Compound	Space group	Method	Result
SrMg2Ti2O7	Imm2	r2SCAN shifted to the HSE06 gap	n_∞ 2.06; ε_∞ 4.23; real part of the complex refractive index at 589 nm 2.12; long-wavelength birefringence 0.059; optical anisotropy Δn (589 nm) 0.077; V_d 25
K3Mg2Cl6F	I4/mmm	r2SCAN+rVV10	electron DOS effective mass 0.44 m_0; effective density of states in the conduction band at 300 K 7.2e+18 cm⁻³; gap to the next-higher conduction band 0.80 eV; hole effective mass m_h* 4.9 m_0; hole DOS mass m_dh 9.4 m_0; N_V (300 K) 7.2e+20 cm⁻³
SrYAuTe₂S	#63	HSE06 hybrid DFT	calculated minimum vertical gap between the valence and conduction bands 1.47 eV; calculated band gap including spin-orbit coupling 1.27 eV; calculated min. direct gap (incl. SOC) 1.36 eV
La₈InBi₅	#82	r2SCAN+rVV10	enthalpy of formation -1.03 eV per atom
Ca₃Cu₂Al₄	#12	r2SCAN meta-GGA	elastic modulus c44 34.6 GPa; elastic modulus c55 16.6 GPa; elastic modulus c66 28.7 GPa; elastic modulus c15 12.2 GPa; elastic modulus c25 -13.3 GPa; elastic modulus c35 0.4 GPa
Y₃Ag₂Zn	#123	r2SCAN meta-GGA	elastic modulus c11 105 GPa; elastic modulus c12 51.9 GPa; elastic modulus c13 52.8 GPa; elastic modulus c33 103 GPa; elastic modulus c44 37.8 GPa; elastic modulus c66 39.1 GPa
BaNi2Rh	Pmmn	r2SCAN meta-GGA	magnitude of C_Q(Ni) 14.8 MHz; maximum nickel nuclear quadrupole resonance (NQR) frequency 7.86 MHz; electric field gradient V_zz at Rh 5.56 ×10²¹ V/m²; EFG asymmetry (Rh) 0.61
SrIn₂P₂	#11	r2SCAN+rVV10 shifted to the HSE06 gap	n_∞ 3.24; ε_∞ 10.5; real part of the complex refractive index at 589 nm 3.92; long-wavelength birefringence 0.095; optical anisotropy Δn (589 nm) 0.159; lowest photon energy with direct absorption coefficient α_dir ≥ 1 μm⁻¹ 1.62 eV
RbCeCoO4	P21/m	r2SCAN+U	mean atomic volume 16.9 Å3/atom
CoSn(PO4)2	P21/m	r2SCAN+U	Co 3d PDOS per atom integrated over occupied states 7.2; occupied Co 3d band center relative to the valence band maximum -2.49 eV; Sn 5s PDOS per atom integrated over occupied states 0.6; occupied Sn 5s band center relative to the valence band maximum -8.86 eV; Sn 5p PDOS per atom integrated over occupied states 0.9; occupied Sn 5p band center relative to the valence band maximum -6.31 eV
AgGaCr2O8	P-3	r2SCAN + spin-orbit coupling	spin-splitting energy ΔE (VB) 0.00 meV; spin-splitting parameter α of the valence band 0.00 eV Å; energy separation of the spin-split conduction bands 0.00 meV; spin-splitting strength α in the conduction band 0.00 eV Å
Tl2GeIBr3	I4mm	r2SCAN+rVV10	electron DOS effective mass 0.78 m_0; effective density of states in the conduction band at 300 K 1.7e+19 cm⁻³; gap to the next-higher conduction band 0.00 eV; hole effective mass m_h* 0.13 m_0; hole DOS mass m_dh 0.35 m_0; N_V (300 K) 5.3e+18 cm⁻³